BF$_{7}$S (Cmc2$_{1}$) by DFT-HSE06 => computed least direct gap 7.79 eV
AgCu$_{3}$O$_{4}$ (P4$_{2}$/m) by r2SCAN+U => largest atomic moment 0.65 μB, magnetisation 0.00 T
PtRb$_{2}$Se$_{2}$ (Immm), (130) surface by r2SCAN+rVV10 => surface energy 0.52 J/m2
chalcopyrite BeGeP$_{2}$ by r2SCAN+rVV10 => volume 17.4 Å³/atom
B$_{4}$Be$_{3}$LiN (P$\bar{6}$m2) by DFT-r2SCAN => density 2.17 g/cm³, energy above competing phases -26 meV/atom, cohesive energy 5.23 eV/atom, states at Fermi level 0.07 per eV per atom
CaPt2Si2 (I4/mmm) by DFT-r2SCAN => shear modulus 28.2 GPa, Young's modulus 78.6 GPa
Ge$_{5}$Se$_{6}$ (C2/m) by DFT-r2SCAN => root-mean-square Fermi velocity 4.36 10⁵ m/s, plasma frequency along a 2.90 eV, plasma frequency along b 2.74 eV, plasma frequency along c 3.06 eV
Ca$_{2}$CuP$_{3}$Zn$_{2}$ (P6$_{3}$/mmc), wavelength: 248 by HSE06 with independent particles => absorption coefficient at 248 nm on HSE06's bands 114.77 per μm, electronic permittivity by independent particles on HSE06's bands 8.95